Simulation summary

β-Si3N4(0001) covered with NH2 (6.0 nm⁻²) and NH (6.0 nm⁻²), band of the rock of NH2 bonded to two Si (one mode per cell) at the reacting site before the step N-MoCl4* + NH3 → N-MoCl3(NH2)* + HCl (earlier: MoCl5 binds at N-H and loses Cl as HCl; one surface proton had also moved), simulation cell of 1.5 nm² / rev-vdW-DF2 (remark: not checked against measurements; less sure, as it couples to atoms that were held) / infrared intensity (per cell, field normal to the surface): 6.3 km/mol